Computed values

Q: What does r2SCAN+rVV10 give for the NiSb2 (010)/Na3OCl (100) interface, coincidence cell 4?
A: The shortest interfacial contact distance is 2.11 angstrom and the interfacial dipole is 1.93 eV.

Q: What does r2SCAN+rVV10 give for the CuCrO2 (1-102)/Si (100) interface?
A: The shortest interfacial contact distance is 1.68 angstrom and the interfacial dipole is -0.927 eV.

Task: estimate the r2SCAN+rVV10 result for P42/mnm MoO2(001) on P63/mmc InSe(0001).
Answer: shortest interfacial contact distance 2.72 angstrom and interfacial dipole -0.262 eV

Task: estimate the r2SCAN+rVV10 result for P213 RhSi(110) on Pnma LaLuO3(001), fit 2.
Answer: shortest interfacial contact distance 1.67 angstrom and interfacial dipole 2.56 eV